Calculations on the vapor-phase conversion of Co(CH<sub>2</sub>CHCH<sub>2</sub>)(CO)<sub>3</sub> and TiCl<sub>4</sub> into CoCl(CO)<sub>3</sub> and Ti(CH<sub>2</sub>CHCH<sub>2</sub>)Cl<sub>3</sub> by exchange of ligands with r2SCAN-D4//ωB97X-D3(BJ) (remark: not checked against measurements) yield a relative enthalpy of the triplet transition state for step 2 of 2 at 298 K (separated reactants = 0) of 131.9 kJ/mol. With ωB97M-V//ωB97X-D3(BJ), we obtain for the gas-phase ligand exchange Ir(Me-amd)(CO)2 + AlCl3 → IrCl(CO)2 + Al(Me-amd)Cl2 (Me-amd: N,N'-dimethylacetamidinate) (remark: not checked against measurements) a TS enthalpy at 298 K relative to separated reactants (singlet pathway, step 1 of 2) of -125.9 kJ/mol. With r2SCAN-D4//ωB97X-D3(BJ), we obtain for the gas-phase ligand exchange Ru(acac)2(CO)2 + AlCl3 → Ru(acac)Cl(CO)2 + Al(acac)Cl2 (acac: acetylacetonate) (remark: not checked against measurements) a TS enthalpy at 298 K relative to separated reactants (singlet pathway, step 2 of 2) of -120.9 kJ/mol. With r2SCAN-D4//ωB97X-D3(BJ), we obtain for the gas-phase oxidative addition RhCl(PF3) + SiHCl3 → RhH(SiCl3)Cl(PF3) (remark: the same calculation in ωB97M-V missed its lab check on activation energies) a relative enthalpy of the triplet transition state for step 2 of 2 at 298 K (separated reactants = 0) of -16.7 kJ/mol. With PW6B95-D3(BJ)//ωB97X-D3(BJ), we obtain for the gas-phase ligand exchange Rh(acac)(cod) + AlCl3 → Rh(cod)Cl + Al(acac)Cl2 (acac: acetylacetonate, cod: 1,5-cyclooctadiene) (remark: not checked against measurements; a lower saddle may exist; a far lower saddle may exist) a TS enthalpy at 298 K relative to separated reactants (singlet pathway, step 2 of 2) of -157.3 kJ/mol. With PW6B95-D3(BJ)//ωB97X-D3(BJ), we obtain for the gas-phase silylation Ir(acac)(cod) + SiHCl<sub>3</sub> → Ir(SiCl<sub>3</sub>)(cod) + Hacac (Hacac: acetylacetone (enol), acac: acetylacetonate, cod: 1,5-cyclooctadiene) (remark: not checked against measurements) a TS enthalpy at 298 K relative to separated reactants (singlet pathway, step 1 of 2) of 14.9 kJ/mol. With CCSD(T)//ωB97X-D3(BJ), we obtain for the vapor-phase conversion of Nb(CH<sub>3</sub>)<sub>3</sub>Cl<sub>2</sub> and BH<sub>3</sub> into NbH(CH<sub>3</sub>)<sub>2</sub>Cl<sub>2</sub> and BH<sub>2</sub>CH<sub>3</sub> by exchange of ligands (remark: not checked against measurements; part of the path wasn't followed, so the barrier may be higher; its basis overbinds saddles with such heavy atoms, so the barrier is probably too low) an enthalpy of the singlet transition state relative to the separated reactants at 298 K of 19.5 kJ/mol. With r2SCAN-D4//ωB97X-D3(BJ), we obtain for gas-phase abstraction from HfF<sub>4</sub> by SiCl<sub>3</sub> to form HfF<sub>3</sub> and SiCl<sub>3</sub>F (remark: the same calculation in ωB97M-V missed its lab check on activation energies; the saddle lies below the separated products; part of the path wasn't followed, so the barrier may be higher; strong spin-orbit coupling is left out) a transition-state enthalpy at 298 K (relative to the separated reactants, doublet path) of 15.2 kJ/mol. Calculations on the gas-phase oxidative addition NbCp(CO)3 + SiH2Cl2 → NbH(SiHCl2)Cp(CO)3 with r2SCAN-D4//ωB97X-D3(BJ) (remark: the same calculation in ωB97M-V missed its lab check on activation energies) yield a TS enthalpy at 298 K relative to separated reactants (singlet pathway, step 2 of 2) of -99.1 kJ/mol. Calculations on the gas-phase ligand exchange Pt(CH3)2(cod) + SiH2Cl2 → PtH(CH3)(cod) + SiHCl2CH3 (cod: 1,5-cyclooctadiene) with PW6B95-D3(BJ)//ωB97X-D3(BJ) (remark: not checked against measurements; part of the path wasn't followed, so the barrier may be higher) yield a TS enthalpy at 298 K relative to separated reactants (singlet pathway, step 1 of 2) of 46.8 kJ/mol. Calculations on the vapor-phase conversion of Pt(CH<sub>2</sub>CHCH<sub>2</sub>)<sub>2</sub> and BH<sub>3</sub> into PtH(CH<sub>2</sub>CHCH<sub>2</sub>) and BH<sub>2</sub>CH<sub>2</sub>CHCH<sub>2</sub> by exchange of ligands with r2SCAN-D4//ωB97X-D3(BJ) (remark: not checked against measurements) yield a TS enthalpy at 298 K relative to separated reactants (singlet pathway, step 1 of 2) of -4.0 kJ/mol. With PBE0-D3(BJ)//ωB97X-D3(BJ), we obtain for the gas-phase ligand exchange Mo((CH3)3CN)2Cl2 + AlH3 → MoH((CH3)3CN)2Cl + AlH2Cl (remark: not checked against measurements) a TS enthalpy at 298 K relative to separated reactants (singlet pathway, step 2 of 2) of -107.5 kJ/mol.